Simulation summary

Formula & Symmetry & Case & Functional & Remark & Result \\
\hline
cubic antiperovskite Ca3GeO & - & - & DFT-PBEsol & without LO-TO splitting & top optical phonon 343 cm-1 \\
CaZnGe & P4/nmm & - & PET-OMAD-S (machine-learned potential) & - & elastic constant C44 39.00 GPa; Poisson's ratio (Hill average) 0.238; longitudinal speed of sound in a polycrystal 4.697 km/s; transverse speed of sound in a polycrystal 2.755 km/s; elastic Debye temperature 333.2 K \\
PdPtSn2S8 & P-1 & - & DFT-PBEsol & doubtful: it includes the strain energy of another functional's geometry & energy of mixing from PdSnS4 and PtSnS4 in the C2/m structure 0.181 meV/atom \\
Au5Sn & R32 & +0.75% [0001] uniaxial strain & DFT (r2SCAN) & doubtful: the k-mesh, or the interpolation on it, may be too coarse & energy relative to the unstrained cell 0.282 meV/atom; uniaxial stress, positive in tension 0.719 GPa \\